{"formula": "CuAu-I ordered InGaAs2", "case": "Hf_i, ordered alloy, lowest-energy configuration along the migration path", "xc": "DFT-HSE06", "remark": "a rival form or path lies close; not checked against measurements", "relaxation volume (charge +2, Fermi level at the valence band top) [Å³]": 34.8, "relaxation volume (charge +2, Fermi level at the conduction band bottom) [Å³]": 68.0}
{"formula": "alpha-Al", "case": "Ag_Al", "xc": "DFT-r2SCAN", "remark": "the same calculation in PBEsol missed its lab check", "relaxation volume [Å³]": 1.7, "slope of the formation energy with tensile biaxial strain in the (111) plane [meV/%]": -12, "slope of the formation energy with tensile strain under uniaxial stress along [100] [meV/%]": -3}
{"formula": "monoclinic ZrO2", "sg": "P21/c", "case": "Sb_Zr, lowest-energy configuration for each charge state", "xc": "DD-r²SCAN", "remark": "not checked against measurements", "relaxation volume (charge -1, Fermi level at the valence band top) [Å³]": 11.3, "relaxation volume (charge -1, Fermi level at the conduction band bottom) [Å³]": 11.0, "slope of the formation energy with tensile biaxial strain in the (001) plane (charge -1, Fermi level at the valence band top) [meV/%]": -163, "slope of the formation energy with tensile strain under uniaxial stress along [100] (charge -1, Fermi level at the valence band top) [meV/%]": -103}
{"formula": "VSi2", "sg": "P6222", "case": "C substituting for V in an off-center position", "xc": "DFT-r2SCAN", "relaxation volume (243-site supercell) [Å³]": 2.1, "distance from the defect atom to the nearest Si atom [Å]": 1.83, "displacement of the C defect atom from the center of its site [Å]": 1.15, "Bader charge of the C defect atom [e]": -2.65}
{"formula": "InGaZnO4", "sg": "P2/m", "case": "Hf_In-O_i associate, cation-ordered supercell, global-minimum configuration found per charge state", "xc": "DD-r²SCAN", "remark": "not checked against measurements", "relaxation volume (charge +2, Fermi level at the valence band top) [Å³]": 14.8, "relaxation volume (charge +2, Fermi level at the conduction band bottom) [Å³]": 22.2}
{"formula": "α-quartz SiO2", "case": "Sb_Si, lowest-energy configuration for each charge state", "xc": "DFT-HSE06", "remark": "not checked against measurements", "relaxation volume (charge +1, Fermi level at the valence band top) [Å³]": 1.5, "relaxation volume (charge +1, Fermi level at the conduction band bottom) [Å³]": 18.3, "slope of the formation energy with tensile biaxial strain in the (001) plane (charge +1, Fermi level at the valence band top) [meV/%]": 2, "slope of the formation energy with tensile strain under uniaxial stress along [100] (charge +1, Fermi level at the valence band top, minimum over orientations) [meV/%]": -8, "slope of the formation energy with tensile strain under uniaxial stress along [100] (charge +1, Fermi level at the valence band top, maximum over orientations) [meV/%]": 19}
{"formula": "c-Si", "case": "As_Si-C_i associate, lowest-energy configuration for each charge state", "xc": "DFT-r2SCAN", "relaxation volume (charge -1, Fermi level at the valence band top) [Å³]": 6.8, "relaxation volume (charge -1, Fermi level at the conduction band bottom) [Å³]": 9.7, "slope of the formation energy with tensile biaxial strain in the (001) plane (charge -1, Fermi level at the valence band top, minimum over orientations) [meV/%]": -154, "slope of the formation energy with tensile biaxial strain in the (001) plane (charge -1, Fermi level at the valence band top, maximum over orientations) [meV/%]": 152, "slope of the formation energy with tensile strain under uniaxial stress along [110] (charge -1, Fermi level at the valence band top, minimum over orientations) [meV/%]": -90, "slope of the formation energy with tensile strain under uniaxial stress along [110] (charge -1, Fermi level at the valence band top, maximum over orientations) [meV/%]": 108}
{"formula": "HfN", "sg": "Fm-3m", "case": "hydrogen trapped by the nitrogen vacancy, hydrogen with 6 Hf in its first coordination shell", "xc": "DFT-r2SCAN", "remark": "rough, from a coarse k-mesh", "relaxation volume [Å³]": -0.1}
{"formula": "4H-SiC", "case": "Ni_i, lowest-energy configuration for each charge state", "xc": "DD-r²SCAN", "remark": "not checked against measurements", "relaxation volume (charge 0) [Å³]": 8.2, "slope of the formation energy with tensile biaxial strain in the (001) plane (charge 0) [meV/%]": -220, "slope of the formation energy with tensile strain under uniaxial stress along [100] (charge 0) [meV/%]": -88}
{"formula": "Ta2Si", "sg": "I4/mcm", "case": "C_i", "xc": "DFT-r2SCAN", "relaxation volume (192-site supercell) [Å³]": 9.2, "distance from the defect atom to the nearest Ta atom [Å]": 2.00, "Bader charge of the C defect atom [e]": -1.60}
{"formula": "cubic diamond (C)", "case": "Br_i, in the lowest-energy configuration along its migration path", "xc": "DFT-r2SCAN", "remark": "depends on the cell's size; this method missed its lab check", "relaxation volume (charge -1, Fermi level at the valence band top) [Å³]": 25.9, "relaxation volume (charge -1, Fermi level at the conduction band bottom) [Å³]": 25.0}
{"formula": "polar orthorhombic HfO2", "sg": "Pca21", "case": "C_O-v_O associate, in the lowest-energy configuration along its migration path", "xc": "DFT-PBEsol", "remark": "a rival form or path lies close; not checked against measurements", "relaxation volume (charge -2, Fermi level at the valence band top) [Å³]": 5.6, "relaxation volume (charge -2, Fermi level at the conduction band bottom) [Å³]": 1.9}